Formula, Space group, Functional, CBM effective mass [m_e]
Sr₂AuSbO₆, "C2/m, No. 12", HSE06, 2.53